DFT results

monoclinic C14H14Cl2N2O4Pt in C2/c, No. 15 by r2SCAN+D3(BJ) -> theoretical band gap 2.29 eV